{"compound": "C4Si2Ti3V3", "space_group": "P3m1", "method": "AM05", "formation energy from the elements [eV per atom]": -0.78}
{"compound": "Cd3PbSeTe4Zn", "space_group": "C222", "method": "PBE", "formation energy from the elements [eV per atom]": -0.40}